| Formula | Symmetry | System | Functional | Result |
|---|---|---|---|---|
| A15 V$_3$Sn | Pm$\bar{3}$n | Ti$_{\mathrm{Sn}}$ defect, doped with 25% titanium | SCAN | D(E) averaged from about 0.4 eV below to about 0.4 eV above E$_F$ 1.160 states/eV per atom |
| Sc$_2$PdAg | Fm$\bar{3}$m | V$_{\mathrm{Pd}}^{0}$ defect, supercell size: 32 atoms | DFT (PBEsol) | D(E) averaged from about 0.4 eV below to about 0.4 eV above E$_F$ 0.886 states/eV per atom |
| Ta2NbV3N6 | P-6 | neutral Ta vacancy (site 2 of 2), 36-atom cell | r2SCAN+D3(BJ)-ATM | D(E) averaged from about 0.4 eV below to about 0.4 eV above E$_F$ 0.262 states/eV per atom |
| Pt$_2$PdNi$_6$ | P4$_2$/mnm | Mn$_{\mathrm{Pd}}$ defect, sublattice concentration 1/4 | DFT (PBEsol) | D(E) averaged from about 0.4 eV below to about 0.4 eV above E$_F$ 1.449 states/eV per atom; spin polarization around the Fermi energy -48.17 %; total spin magnetic moment of the cell 22.99 Bohr magnetons; largest on-site spin moment 3.254 Bohr magnetons |
| CoPtNi$_2$ | P4mm | - | DFT (r2SCAN) | D(E) averaged from about 0.4 eV below to about 0.4 eV above E$_F$ 1.055 states/eV per atom; spin polarization around the Fermi energy -68.03 %; largest on-site spin moment 2.056 Bohr magnetons |
| TiPt$_2$Ga | Pmmn | Ge$_{\mathrm{Ga}}$ defect, sublattice concentration 1/8 | DFT (r2SCAN) | D(E) averaged from about 0.4 eV below to about 0.4 eV above E$_F$ 0.522 states/eV per atom |
| CoNi3Cu2Al6 | P4mm | - | PBEsol+SOC | D(E) averaged from about 0.4 eV below to about 0.4 eV above E$_F$ 0.349 states/eV per atom; largest on-site spin moment 0.364 Bohr magnetons; max. abs. orbital moment on a single atom 0.015 Bohr magnetons |
| Ir$_2$Si | Pnma | As$_{\mathrm{Si}}$ defect, sublattice concentration 1/8 | HSEsol | D(E) averaged from about 0.4 eV below to about 0.4 eV above E$_F$ 0.352 states/eV per atom |
| Sn$_2$Pt$_3$S$_3$Se$_7$ | P3m1 | - | r2SCAN+rVV10 | D(E) averaged from about 0.4 eV below to about 0.4 eV above E$_F$ 0.150 states/eV per atom |
| Rh$_4$LiSn$_7$ | Imma | long dopant–dopant distance | BLYP | D(E) averaged from about 0.4 eV below to about 0.4 eV above E$_F$ 0.431 states/eV per atom |
| Ti3PtSi4 | Pm | neutral Ti-on-Pt antisite, 32-atom cell | r2SCAN+SOC | D(E) averaged from about 0.4 eV below to about 0.4 eV above E$_F$ 0.531 states/eV per atom |
| ZrPt2Se4Te2 | P3m1 | - | r2SCAN+D3(BJ) | D(E) averaged from about 0.4 eV below to about 0.4 eV above E$_F$ 0.216 states/eV per atom |